Calculations on Ti4CoRu5Ir2Al4 (space group I4mm) (close pair) with r2SCAN meta-GGA yield a density of states within about 0.4 eV of the Fermi level of 0.249 states/eV per atom and an interaction energy of the pair (negative for attraction) of 0.217 eV. Calculations on Ag(Rh) in VRh2Ga (space group I4/mmm) (1 in 16) with r2SCAN+rVV10 (remark: doubtful: it includes the strain energy of another functional's geometry) yield a substitution energy of 1.90 eV.